When the etch step (*O)3SiF + H(g) → (*O)2SiHF + *O• (H• breaking the Si-O back bond, from the Si side) on α-cristobalite SiO2(101) surface with a coverage of 4.9 F/nm² (cell area 1.63 nm²) is calculated with rev-vdW-DF2//r²SCAN+rVV10 (remark: not checked against measurements), the adsorption energy before reaction (negative if bound) is -0.05 eV and the reaction energy (from the separated reactants to the product) is 1.57 eV.
We ran HSE06-D3(BJ)//r²SCAN+rVV10 with a ωB97M-V cluster correction on the etch step (*O)2(*SiCl)SiCl + HCl(g) → (*O)(*SiCl)SiCl2 + *OH (HCl breaking the Si-O back bond; O inserted in two of its back bonds) on dimerized Si(100)-(2×1) with one terminal Si-Cl bond per dimer atom (cell area 1.18 nm²) (remark: not checked against measurements) and found that its adsorption energy before reaction (negative if bound) is -0.16 eV and its reaction energy (from the separated reactants to the product) is 0.36 eV.